Simulation summary

When NbIr8 in I4/mmm is calculated with r2SCAN meta-GGA, the atomic volume is 14.5 A^3/atom.

When SrMg2Ag4 in I4/mmm is calculated with r2SCAN meta-GGA, the atomic volume is 21.3 A^3/atom.

We ran PET-OMat-S (machine-learned potential) on ordered AlAs0.1P0.7Sb0.2 in Pm and found that its atomic volume is 18.1 A^3/atom.

We ran r2SCAN+D3(BJ) on ordered GaTe0.25Se0.25S0.5 in Pm and found that its atomic volume is 24.8 A^3/atom.

When CaCuBi in P63mc is calculated with MACE-MPA-0 (machine-learned potential), the atomic volume is 23.9 A^3/atom.

We ran GGA-PBEsol on Ti2VTa2C5 in Cm and found that its atomic volume is 10.1 A^3/atom.

When Fr2KYBr6 in Fm-3m is calculated with HSE06 hybrid DFT, the atomic volume is 42.0 A^3/atom.

When BaIr2BAs in I4mm is calculated with PET-OMAD-S (machine-learned potential), the atomic volume is 19.0 A^3/atom.